We ran ωB97M-V//r2SCAN+rVV10 on the reaction MoH(C5H5)2* + H2 → MoH2(C5H5)* + CpH on amorphous SiO2 with 4.1 OH per nm², carrying the product of O-H* + MoCp2H2 → O-MoH(C5H5)2* + H2 (simulation cell cross-section 1.45 nm²) (remark: not checked against measurements; from a constrained structure, not a true saddle; one patch of a glass that a learned potential made; the precursor's own reaction is doubtful; the slab has a lower form) and found that its energy barrier with respect to the adsorbed state is 2.28 eV and its transition-state energy relative to the separated reactants is 2.14 eV.

We ran RPBE//r2SCAN+rVV10 on the reaction PH3(g) → PH2* + H* (dissociative adsorption) at the two atoms of one dimer (bare Si and bare Si) on clean Si(001)-(2×1) under −3.0% biaxial strain (periodic surface cell, 2.22 nm²) (remark: r2SCAN+rVV10 missed its lab check on barriers) and found that its activation energy with respect to the adsorbed reactant is 0.72 eV, its transition-state energy relative to the separated reactants is 0.04 eV and its Ea,rev is 1.69 eV.